At the harmonic transition-state theory on RPBE//rev-vdW-DF2 level, CCHCHCHO* + O* → CCHCHCO* + OH* on Ru(10-11) shows a base-10 logarithm of the per-site forward rate constant in s⁻¹ at 200 °C and unit coverages of -1.9, a base-10 logarithm of the per-site forward rate constant in s⁻¹ at 300 °C and unit coverages of 0.8, a base-10 logarithm of the per-site forward rate constant in s⁻¹ at 400 °C and unit coverages of 2.7 and a log₁₀(k_−1/s⁻¹), reverse step, per site with θ = 1 for each reacting adsorbate, T = 300 °C of 2.5. According to harmonic transition-state theory on RPBE//rev-vdW-DF2, MoO2Cl2* + Al* → MoO2Cl* + AlCl* on Mo(111) has a base-10 logarithm of the per-site forward rate constant in s⁻¹ at 200 °C and unit coverages of 7.6, a base-10 logarithm of the per-site forward rate constant in s⁻¹ at 300 °C and unit coverages of 8.5, a base-10 logarithm of the per-site forward rate constant in s⁻¹ at 400 °C and unit coverages of 9.1 and a log₁₀(k_−1/s⁻¹), reverse step, per site with θ = 1 for each reacting adsorbate, T = 300 °C of 3.7. According to harmonic transition-state theory on r²SCAN+rVV10//rev-vdW-DF2, the reaction Rh(acac)(CO)2* + O* → Rh(CO)2* + CH3C(O)2CHC(CH3)O* on Rh(111) (acac: acetylacetonate) (remark: the same calculation in rev-vdW-DF2 missed its lab check on barriers; the saddle is only one stage's, and another may be higher; DFT didn't follow the whole path; the slab's lower magnetic state isn't used) has a base-10 logarithm of the per-site forward rate constant in s⁻¹ at 200 °C and unit coverages of -5.5, a base-10 logarithm of the per-site forward rate constant in s⁻¹ at 300 °C and unit coverages of -2.2, a base-10 logarithm of the per-site forward rate constant in s⁻¹ at 400 °C and unit coverages of 0.1 and a log₁₀(k_−1/s⁻¹), reverse step, per site with θ = 1 for each reacting adsorbate, T = 300 °C of 7.9. According to harmonic transition-state theory on r²SCAN+rVV10//rev-vdW-DF2, the reaction IrF* → Ir* + F* on Ir(111) precovered with 7.8 O per nm² (1.03 nm² cell) (remark: the same calculation in rev-vdW-DF2 missed its lab check on clean surfaces' barriers; the barrier may be too high, as the path starts above the reactants' lowest state) has a log10 of the forward rate coefficient in s⁻¹ at 200 °C of 1.7, a log10 of the forward rate coefficient in s⁻¹ at 300 °C of 3.6, a log10 of the forward rate coefficient in s⁻¹ at 400 °C of 4.9 and a log₁₀(k_−1/s⁻¹), reverse step, per site with θ = 1 for each reacting adsorbate, T = 300 °C of 6.3.